Computed values

Within r2SCAN+rVV10, bismuth magnesium titanium oxide (Bi$_2$MgTiO$_6$) (space group R3) is found to have a ρ of 7.85 g/cm^3, an energy above the convex hull of competing phases of 6 meV atom⁻¹ and a cohesive energy of 5.21 eV/atom.
potassium copper zinc telluride (KCuZnTe$_2$) (space group I$\bar{4}$m2) was studied in r2SCAN+rVV10, where its magnetic moment per atom equals 0.00 μB/atom.
Within r²SCAN, BeZnSi2P4 (space group I-4) is found to have a computed minimum direct band gap of 1.56 eV.
Within HSE06, lanthanum gold oxide (La$_4$Au$_2$O) (space group Cmce) is found to have a computed band gap E$_g$ of 0.00 eV.